Simulation summary

Formula & Space group & System & Method & Remark & Result & expt. \\
\hline
wurtzite indium nitride & P6$_{3}$mc & (10$\bar{1}$0) biaxial strain, ε = +0.75% & DFT-PBEsol & - & elastic strain energy 1.073 meV per atom; average in-plane stress (tensile positive) 1.607 GPa & - \\
ScGa3O6 & Cm & +3% biaxial strain in the (001) plane, other dimensions held & DFT-PBEsol & - & elastic strain energy 21.40 meV per atom; average in-plane stress (tensile positive) 10.07 GPa & - \\
ZnO (zinc oxide) & P4$_{2}$/mnm & (001) biaxial strain, ε = +0.5% & DFT-PBE & doubtful & average high-frequency dielectric constant 5.234; polarization-averaged long-wavelength refractive index 2.288 & unstrained ZnO (P63mc): electronic permittivity 3.72, refractive index 2.008 (298 K) \\
21R-silicon carbide & R3m & - & DFT-PBEsol & - & electron effective mass 0.51 m0 & SiC (alpha, wurtzite, P63mc): electron mass 0.6 m_e (300 K) \\
K2Ge2Cl3Br3 & P-4m2 & - & DFT (LDA) & - & volume per atom 28.4 Å³/atom & - \\
ordered Ga$_{0.25}$In$_{0.25}$Al$_{0.5}$N & P4/mmm & at p = 4 GPa & DFT-PBEsol & - & volume per atom 9.7 Å³/atom & - \\
Hf$_{2}$SnPbO$_{6}$ & P4/mmm & - & DFT-PBEsol & - & lattice parameter along the a axis 4.101 Å; unit-cell edge length c 8.201 Å; density ρ 9.378 g cm⁻³; average nearest-neighbor distance 2.218 Å; shortest Sn nearest-neighbour distance 2.893 Å; longest center-to-vertex distance in the Sn coordination polyhedron 2.900 Å & - \\
SnCdO$_{2}$ & P2$_{1}$/m & at p = 3 GPa & PBE+D3(BJ) & - & lattice parameter along the a axis 5.024 Å; lattice constant b 3.431 Å; unit-cell edge length c 7.701 Å; density ρ 6.667 g cm⁻³; average nearest-neighbor distance 2.119 Å; shortest Cd nearest-neighbour distance 2.238 Å & - \\